a-SiO$_{2}$ terminated by OH at an areal density of 4.1 nm⁻², band of the O-H stretch of hydrogen-bonded OH bonded to Si (the 3rd highest in wavenumber of 3 such; one mode per cell) at the reacting site after the step O-H* + SiMe3(OEt) → O-SiMe2(OEt)* + CH4, 1.5 nm² cell; PBEsol (remark: such values missed their lab check in r2SCAN+rVV10; one small patch, and a learned potential made the glass; the product may have lower forms); wave number (harmonic): 2847 1/cm